- TcRb3H8 (I-42m): DFT (r2SCAN) hole mass (in the ab plane) 19 m_e, hole mass (along c) 18 m_e
- Rb3DyHo2O6 (C2/m): DFT (r2SCAN) hole mass (along a) 1.9 m_e, hole mass (along b) 2.0 m_e, hole mass (normal to the ab plane) 3.5 m_e
- C6H16F2N4O2 (P1): r2SCAN+rVV10 hole mass (at 10° from a) 26 m_e
- Fr4O5Te (I4): r2SCAN+rVV10 hole mass (in the ab plane) 31 m_e
- Y3CmZr4O14 (R-3m): DFT (r2SCAN) hole mass (in the ab plane) 6.1 m_e
- CaCsH2F (P4/mmm): DFT (r2SCAN) hole mass (in the ab plane) 0.91 m_e, hole mass (along c) 1.0 m_e
- hexagonal MnYbO3 (P6_3cm): r2SCAN+U hole mass (in the ab plane) 5.1 m_e, hole mass (along c) 24 m_e
- AgDyRaTe3 (Cmcm): r2SCAN+rVV10 hole mass (along a) 0.25 m_e, hole mass (along c) 0.64 m_e, hole mass (along b) 0.83 m_e
- MnBaB2O5 (P2_1/c): r2SCAN+U hole mass (along c) 48 m_e, hole mass (along b) 49 m_e
- ReTlKF6 (P-31c): DFT (r2SCAN) hole mass (in the ab plane) 5.7 m_e, hole mass (along c) 5.5 m_e
- ZnLa6Ge2S14 (P3): DFT (r2SCAN) hole mass (in the ab plane) 2.8 m_e, hole mass (along c) 0.77 m_e
- VNb2Li3O6 (C2/m): r2SCAN+U hole mass (at 14° from the normal to the ab plane) 2.0 m_e, hole mass (along b) 2.8 m_e, hole mass (at 14° from a) 15 m_e
- Sc3TmNa4Se8 (R-3m): DFT (r2SCAN) hole mass (in the ab plane) 0.44 m_e, hole mass (along c) 4.4 m_e
- WCsO2F3 (Imma): DFT (r2SCAN) hole mass (along a) 1.6 m_e, hole mass (along c) 21 m_e
- La2Cl5 (P21/m): r2SCAN+rVV10 hole mass (along b) 12 m_e, hole mass (along [10−1]) 19 m_e
- SnCeSr2O6 (P2_1/c): DFT (r2SCAN) hole mass (normal to the ab plane) 2.2 m_e, hole mass (along b) 3.9 m_e, hole mass (along a) 4.4 m_e
- C15H16N2S (P-1): r2SCAN+rVV10 hole mass (at 12° from [1−10]) 3.6 m_e, hole mass (at 14° from [10−1]) 12 m_e, hole mass (at 10° from [111]) 36 m_e
- CrLiGeS3 (P2_1/m): r2SCAN+rVV10 hole mass (along b) 0.58 m_e, hole mass (along a) 2.5 m_e, hole mass (normal to the ab plane) 12 m_e
- NiS2O6 (R3): r2SCAN+U+rVV10 hole mass (in the ab plane) 12 m_e, hole mass (along c) 1.5 m_e
- C14H15NO6 (P-1): r2SCAN+rVV10 hole mass (at 19° from [011]) 25 m_e
- VO2 (Pca21): r2SCAN+U hole mass (along b) 1.4 m_e, hole mass (along c) 2.5 m_e, hole mass (along a) 6.5 m_e
- C26H30O19 (C2): r2SCAN+rVV10 hole mass (along b) 11 m_e, hole mass (along a) 17 m_e
- PuCuNaTe3 (Cmcm): r2SCAN+rVV10 hole mass (along c) 1.6 m_e, hole mass (along b) 6.6 m_e, hole mass (along a) 21 m_e
- RhIr(BO3)2 (R-3): DFT (r2SCAN) hole mass (in the ab plane) 3.5 m_e, hole mass (along c) 4.3 m_e
- CsAgZnSe2 (Cmme): r2SCAN+rVV10 hole mass (along b) 0.64 m_e, hole mass (along a) 0.84 m_e, hole mass (along c) 5.3 m_e
- GaCuBaF6 (C2): DFT (r2SCAN) hole mass (along b) 9.2 m_e, hole mass (at 2° from a) 13 m_e
- NbSr3As3O (Pnma): r2SCAN+rVV10 hole mass (along c) 0.75 m_e, hole mass (along a) 0.81 m_e, hole mass (along b) 3.4 m_e
- TiSnCl6 (C2/m): r2SCAN+rVV10 hole mass (at 3° from [101]) 0.21 m_e, hole mass (at 4° from [10−1]) 0.38 m_e
- LaWN3 (R3m): DFT (r2SCAN) hole mass (in the ab plane) 0.64 m_e, hole mass (along c) 1.5 m_e
- Sn3B4O9 (P2_1/c): DFT (r2SCAN) hole mass (along b) 0.78 m_e, hole mass (at 20° from the normal to the bc plane) 1.7 m_e, hole mass (at 20° from c) 3.9 m_e
- (H3O)Na3(UO2)2(SeO3)4·H2O (P-1): r2SCAN+rVV10 hole mass (at 18° from a) 5.2 m_e, hole mass (at 25° from the normal to the ac plane) 12 m_e, hole mass (at 22° from [10−1]) 14 m_e
- PuCsGeS4 (P-1): r2SCAN+rVV10 hole mass (at 7° from the normal to the ac plane) 16 m_e